DFT (PBEsol) gives AuCu3-type UPb3 a transverse speed of sound in a polycrystal of 1.381 km/s and an elastic Debye temperature of 154.5 K.